First-principles data

Compound & Case & Functional & Result \\
\hline
iPrOH adsorbed on bare Cu2O(111) & molecular adsorption, coverage 0.81 nm⁻² & r²SCAN+rVV10 & minimum O-Cu distance between adsorbate O and surface Cu 1.91 Å; closest H···O hydrogen-bonding contact from adsorbate O-H to the acceptor O 1.88 Å; largest C-O bond length change, adsorbed minus free molecule 0.031 Å; largest O-H bond length change, adsorbed minus free molecule 0.024 Å \\
Si(OH)(OtBu)3 adsorbed on bare Cu(111) & molecular adsorption, coverage 0.67 nm⁻² & vdW-DF2 & minimum O-Cu distance between adsorbate O and surface Cu 2.31 Å \\